With r2SCAN+rVV10, we obtain for Sn2Zr5Te2S10 (Cm) a net magnetic moment μ of 0.00 Bohr magnetons per atom. Calculations on half-Heusler RuVSb with r2SCAN yield a net magnetic moment μ of 0.00 Bohr magnetons per atom. Calculations on delafossite GaCuO2 with PBE yield a net magnetic moment μ of 0.00 Bohr magnetons per atom. Calculations on ScO2H (Cmc21) with r2SCAN+rVV10 yield a net magnetic moment μ of 0.00 Bohr magnetons per atom. With r2SCAN, we obtain for UAuCsNTe (P4/nmm) (remark: the magnetic order is undecided) a net magnetic moment μ of 0.32 Bohr magnetons per atom. With r2SCAN, we obtain for AlLuSi (Cmcm) a net magnetic moment μ of 0.00 Bohr magnetons per atom. With r2SCAN+rVV10, we obtain for Rh3Li2 (Pnma) (remark: the magnetic order is undecided) a net magnetic moment μ of 0.36 Bohr magnetons per atom. With r2SCAN, we obtain for GaHgSr (P63/mmc) a net magnetic moment μ of 0.00 Bohr magnetons per atom. With r2SCAN, we obtain for Ni2B (Fddd) a net magnetic moment μ of 0.00 Bohr magnetons per atom. Calculations on GaAgPr (Imm2) with r2SCAN (remark: 4f moments left out) yield a net magnetic moment μ of 0.00 Bohr magnetons per atom. Calculations on ZrScAsTe (P63mc) with r2SCAN yield a net magnetic moment μ of 0.00 Bohr magnetons per atom. With HSEsol, we obtain for AcKSiS4 (Ama2) a net magnetic moment μ of 0.00 Bohr magnetons per atom. With r2SCAN, we obtain for TiThGeO6 (Cm) a net magnetic moment μ of 0.00 Bohr magnetons per atom. With r2SCAN, we obtain for TaBO4 (Pmn21) a net magnetic moment μ of 0.00 Bohr magnetons per atom. With r2SCAN, we obtain for Cu2BaO4 (I41/a) a net magnetic moment μ of 0.00 Bohr magnetons per atom. With r2SCAN, we obtain for Cs2SiN2 (Ibam) a net magnetic moment μ of 0.00 Bohr magnetons per atom. Calculations on GaMnAg2Te4 (I-4) with r2SCAN yield a net magnetic moment μ of 0.50 Bohr magnetons per atom. Calculations on V2MnO6 (C2) with r2SCAN+U (remark: the magnetic order is undecided) yield a net magnetic moment μ of 0.56 Bohr magnetons per atom. Calculations on Rb4Pb2Zr3O7 (P-1) with r2SCAN yield a net magnetic moment μ of 0.00 Bohr magnetons per atom. Calculations on MgNa2Se2 (Ibam) with HSE06 yield a net magnetic moment μ of 0.00 Bohr magnetons per atom. With r2SCAN, we obtain for Be3Ni2Ta (P6/mmm) a net magnetic moment μ of 0.00 Bohr magnetons per atom. With r2SCAN+rVV10, we obtain for Hg3Li2S4 (P-1) a net magnetic moment μ of 0.00 Bohr magnetons per atom. Calculations on PtPS (C2/c) with r2SCAN+rVV10 yield a net magnetic moment μ of 0.00 Bohr magnetons per atom. With r2SCANh, we obtain for MgCaSe2 (R-3m) a net magnetic moment μ of 0.00 Bohr magnetons per atom. Calculations on TiMgTeO6 (P42nm) with r2SCAN yield a net magnetic moment μ of 0.00 Bohr magnetons per atom. Calculations on Rh3TbB2 (P6/mmm) with PBE (remark: 4f moments left out) yield a net magnetic moment μ of 0.00 Bohr magnetons per atom. With r2SCAN, we obtain for CrSeI (I41md) a net magnetic moment μ of 1.00 Bohr magnetons per atom. Calculations on VAg3LiO4 (C2/m) with r2SCAN+rVV10 yield a net magnetic moment μ of 0.00 Bohr magnetons per atom. Calculations on Cs2H17 (P3) with r2SCAN yield a net magnetic moment μ of 0.00 Bohr magnetons per atom. Calculations on GeO2 (P-6m2) with HSE06 yield a net magnetic moment μ of 0.00 Bohr magnetons per atom. Calculations on Ag3Hg(PO4)2 (C2/m) with r2SCAN (remark: the magnetic order is undecided) yield a net magnetic moment μ of 0.07 Bohr magnetons per atom. With r2SCAN+U, we obtain for Tl3Mn2As2F13 (C2/m) a net magnetic moment μ of 0.00 Bohr magnetons per atom.